First-principles data

- In₆P₅As (P3m1, no. 156), germanium dopant on a phosphorus site (Ge_P) (site 5 of 5), on 1 of 15 sublattice sites: PET-OMAD-S (machine-learned potential) ΔE_sub 1.24 eV
- cubic molybdenum trioxide, tantalum dopant on a molybdenum site (Ta_Mo), on 1 of 8 sublattice sites: optB88-vdW (remark: doubtful: it includes the strain energy of another functional's geometry) ΔE_sub -2.02 eV
- vanadium aluminum carbide MAX phase, lead dopant on an aluminum site (Pb_Al), on 1 of 8 sublattice sites: SevenNet-l3i5 (machine-learned potential) ΔE_sub 1.56 eV
- Ge3Si (P3m1), Al substituting for Ge (site 6 of 9), 1 in 27: optB88-vdW (remark: doubtful: it includes the strain energy of another functional's geometry) ΔE_sub 0.11 eV
- Pb₄S₃Se (P4/mmm, no. 123), nitrogen dopant on a sulfur site (N_S) (site 1 of 2), on 1 of 12 sublattice sites: GGA-PBEsol ΔE_sub 3.34 eV
- Sn₂CGe (R3m, no. 160), indium dopant on a tin site (In_Sn) (3-fold site), on 1 of 14 sublattice sites: GGA-PBEsol ΔE_sub -0.44 eV
- PbSbS2Br (C2/m), Cl substituting for S (4-fold site), 1 in 12: PET-OMAD-S+D3(BJ) (machine-learned potential) ΔE_sub -0.47 eV
- Hf₂TiC₃ (P3̄m1, no. 164), nitrogen dopant on a carbon site (N_C) (next to 3 Hf and 3 Ti), on 1 of 12 sublattice sites: PET-OMat-S (machine-learned potential) ΔE_sub -2.24 eV
- Ga₂NP (R3m, no. 160), carbon dopant on a phosphorus site (C_P), on 1 of 7 sublattice sites: PET-MAD-S 1.6 (machine-learned potential) ΔE_sub 1.33 eV
- zinc-blende ZnS (F-43m), Se substituting for S, 1 in 16: DFT-LDA ΔE_sub 0.67 eV
- Tl₃AsS₃ (R3m, no. 160), silicon dopant on an arsenic site (Si_As), on 1 of 4 sublattice sites: revPBE (remark: doubtful: it includes the strain energy of another functional's geometry) ΔE_sub -0.20 eV
- HfTiSe₄ (Pc, no. 7), antimony dopant on a selenium site (Sb_Se) (site 3 of 4), on 1 of 16 sublattice sites: r²SCAN ΔE_sub 2.01 eV
- PbSnSTe (R3m, no. 160), arsenic dopant on a tellurium site (As_Te), on 1 of 7 sublattice sites: GGA-PBEsol (remark: doubtful) ΔE_sub 0.71 eV
- BiVS₄ (P6̄m2, no. 187), cadmium dopant on a bismuth site (Cd_Bi), on 1 of 4 sublattice sites: PBE+D3(BJ) ΔE_sub 0.15 eV
- GeSiS₄ (I4̄, no. 82), arsenic dopant on a sulfur site (As_S), on 1 of 20 sublattice sites: GGA-PBE (remark: doubtful: it includes the strain energy of another functional's geometry) ΔE_sub 1.71 eV
- CdGePAs (R3m, no. 160), sulfur dopant on an arsenic site (S_As), on 1 of 7 sublattice sites: DFT-LDA (remark: doubtful: it includes the strain energy of another functional's geometry) ΔE_sub -1.42 eV
- lithium hexafluorophosphate (LiPF₆) (R3̄, no. 148), germanium dopant on a phosphorus site (Ge_P), 1 in every 4, with +3% equibiaxial strain parallel to (0001) in the ordered crystal's frame: GGA-PBE ΔE_sub 4.12 eV
- ZnCdIn4O8 (I-4m2), Ga substituting for In, 1 in 8: r²SCAN (remark: doubtful) ΔE_sub -0.49 eV
- GeSi₉C₂ (Pm, no. 6), phosphorus dopant on a silicon site (P_Si) (site 3 of 9), on 1 of 18 sublattice sites: DFT-LDA (remark: doubtful: it includes the strain energy of another functional's geometry) ΔE_sub 0.85 eV
- TaTi₃Si₄ (Pmmm, no. 47), antimony dopant on a silicon site (Sb_Si) (site 1 of 2), on 1 of 16 sublattice sites: SCAN (remark: doubtful: it includes the strain energy of another functional's geometry) ΔE_sub 0.89 eV
- Si₅C₂Ge₃ (Cm, no. 8), gallium dopant on a silicon site (Ga_Si) (site 3 of 5), on 1 of 15 sublattice sites: r²SCAN (remark: doubtful: it includes the strain energy of another functional's geometry) ΔE_sub 0.04 eV
- Li2ZnCl4 (I41/amd), S substituting for Cl, 1 in 16: SevenNet-l3i5 (machine-learned potential) ΔE_sub 2.71 eV
- hcp cadmium, gold substitutional (Au_Cd), on 1 of 36 sublattice sites: GGA-PBEsol ΔE_sub -0.38 eV
- R8 silicon, gallium substitutional (Ga_Si) (site 1 of 2), on 1 of 32 sublattice sites: r²SCAN ΔE_sub 0.58 eV
- GaAl₃PSb₂As (Pm, no. 6), tin dopant on an antimony site (Sn_Sb) (next to 4 Al), on 1 of 8 sublattice sites: SCAN (remark: doubtful: it includes the strain energy of another functional's geometry) ΔE_sub 1.22 eV
- MgZnSe₂ (P3m1, no. 156), bromine dopant on a selenium site (Br_Se) (site 2 of 6), on 1 of 18 sublattice sites: PBE+D3(BJ) (remark: doubtful: it includes the strain energy of another functional's geometry) ΔE_sub 1.16 eV
- GaAlAsSb (Pmm2), Ge substituting for Ga, 1 in 8: GGA-PBEsol ΔE_sub 0.97 eV
- Ta₃VO₁₀ (Amm2, no. 38), hafnium dopant on a tantalum site (Hf_Ta) (site 3 of 3), on 1 of 9 sublattice sites: GGA-PBE (remark: doubtful: it includes the strain energy of another functional's geometry) ΔE_sub 0.47 eV
- V2CoNiSi2 (P-4m2), Cr substituting for V, 1 in 8: PET-OMat-S (machine-learned potential) ΔE_sub 0.95 eV
- PZT 50/50 (Pb₂ZrTiO₆) (Pm, no. 6), fluorine dopant on an oxygen site (F_O) (next to 2 Zr), on 1 of 18 sublattice sites: SevenNet-0 (machine-learned potential) ΔE_sub -0.80 eV
- Zr₃TiC₄ (Pm3̄m, no. 221), boron dopant on a carbon site (B_C) (next to 6 Zr), on 1 of 16 sublattice sites: DFT-LDA (remark: doubtful: it includes the strain energy of another functional's geometry) ΔE_sub 1.28 eV
- zinc zirconate (ZnZrO₃) (R3c, no. 161), aluminum dopant on a zinc site (Al_Zn), on 1 of 8 sublattice sites: GGA-PBEsol (remark: doubtful) ΔE_sub -1.52 eV